PBEsol run on Y5SiSe4 (I4/m), (100) surface, 18.1 Å film finished: γ_surf = 1.0 J/m^2
LDA run on AgHg₂BSe₄ (I4̄), (100) surface, 8.6 Å thick film (remark: doubtful: it includes the strain energy of another functional's geometry) finished: γ_surf = 0.5 J/m^2
PET-OMAD-S+D3(BJ) (machine-learned potential) run on alpha-Rb₂Te (Pnma), (010) surface, 11.0 Å thick film finished: γ_surf = 0.4 J/m^2
optB88-vdW run on Nb₄GaC₂P (P6̄m2), (112̄0) surface, 6.4 Å thick film (remark: doubtful: it includes the strain energy of another functional's geometry) finished: γ_surf = 2.7 J/m^2
PBEsol run on Ru5Ir4 (I4/mmm), (100) surface, 4.0 Å film finished: γ_surf = 3.3 J/m^2
mBEEF run on ordered In₀.₅Al₀.₅S (Ima2), (010) surface, 13.5 Å thick film (remark: doubtful: it includes the strain energy of another functional's geometry) finished: γ_surf = 0.4 J/m^2
PBEsol+SOC run on Fe₅Al₄Si (P4/mmm), (110) surface, 4.0 Å thick film finished: γ_surf = 2.2 J/m^2
HSE06 run on Ca₂BiSb (R3m), (112̄0) surface, 4.9 Å thick film (remark: doubtful: it includes the strain energy of another functional's geometry) finished: γ_surf = 0.6 J/m^2
r²SCAN run on ScZr₂Bi (Cmcm), (001) surface, 8.5 Å thick film finished: γ_surf = 1.4 J/m^2
HSE06 run on Ca₄MgTe₅ (R3̄m), (112̄0) surface, 8.8 Å thick film finished: γ_surf = 0.6 J/m^2
HSE06 run on Pt₂Te (P6₃/mmc), (0001) surface, 17.4 Å thick film (remark: doubtful: it includes the strain energy of another functional's geometry) finished: γ_surf = 1.8 J/m^2
TM run on CuAlGe (F-43m), (110) surface, 4.1 Å film (remark: doubtful: it includes the strain energy of another functional's geometry) finished: γ_surf = 1.2 J/m^2
PET-OMAD-S (machine-learned potential) run on Zr₂GaC (R3̄m), (112̄0) surface, 9.9 Å thick film finished: γ_surf = 2.3 J/m^2
PBEsol run on CaZnGa₃ (I4mm), (100) surface, 4.1 Å thick film finished: γ_surf = 0.9 J/m^2
HSE06 run on YbAu3 (Pmmn), (100) surface, 9.9 Å film (remark: doubtful: it includes the strain energy of another functional's geometry) finished: γ_surf = 0.7 J/m^2
r2SCAN+D4 run on Sr2CuGaO3S (P4/nmm), (100) surface, 9.6 Å film (remark: doubtful: it includes the strain energy of another functional's geometry) finished: γ_surf = 1.1 J/m^2
HISS run on Sc3PdAg2 (P4/mmm), (110) surface, 9.4 Å film (remark: doubtful: it includes the strain energy of another functional's geometry) finished: γ_surf = 1.2 J/m^2
HSE06 run on CaZn₃Ge₂ (C2/m), (001) surface, 13.5 Å thick film (remark: doubtful: it includes the strain energy of another functional's geometry) finished: γ_surf = 0.6 J/m^2
r²SCAN run on Ru₂O₅ (C2/m), (100) surface, 7.7 Å thick film finished: γ_surf = 0.8 J/m^2
PBEsol run on Ti₃MoAl₂ (P3̄m1), (101̄0) surface, 3.9 Å thick film finished: γ_surf = 2.4 J/m^2
optB86b-vdW run on Y₂SiSe (R3̄m), (112̄0) surface, 12.1 Å thick film (remark: doubtful: it includes the strain energy of another functional's geometry) finished: γ_surf = 1.4 J/m^2
r²SCAN run on full-Heusler HfNi₂Sn (Fm3̄m), (110) surface, 6.6 Å thick film finished: γ_surf = 1.6 J/m^2
PBEsol run on wolframite-type MgMoO4 (P2/c), (010) surface, 5.7 Å film finished: γ_surf = 0.5 J/m^2
EAM (force field) run on Ag₂Al (P2₁/m), (010) surface, 7.5 Å thick film finished: γ_surf = 1.1 J/m^2